Calculated properties

formula  symmetry  method  colour CIELAB (L*)  colour CIELAB (a*)  colour CIELAB (b*)  colour CIELAB (C*)
Ba₃Sr₂Pt₂  #12  r2SCAN meta-GGA  76  0.00  25  25
ScMgCu₁₀  #47  r2SCAN meta-GGA  84  1  4  4
CaYCu₂Si₄  #38  r2SCAN meta-GGA  78  -1  4  4
GeIrO₄  #65  r2SCAN meta-GGA  46  -4  -10  11
ordered TiIn₀.₂Ga₀.₈  #123  r2SCAN meta-GGA  75  0.00  2  2
Co3RhAl4  P4/mmm  r2SCAN meta-GGA  74  -1  5  6
Ba₂SrSn₂Sb₄  #12  r2SCAN+rVV10  71  2  -4  5
PdAuSn₄  #14  r2SCAN meta-GGA  87  0.00  1  1
LaY2Pd4Ga2  C2/m  r2SCAN meta-GGA  77  2  13  13
Ti₂Pt₂Cu₂ZnAl  #115  r2SCAN meta-GGA  76  0.00  8  8
Sc2CoZn  Cmcm  r2SCAN meta-GGA  73  -4  -1  4
BaAu6Al  P4/mmm  r2SCAN meta-GGA  84  -1  15  15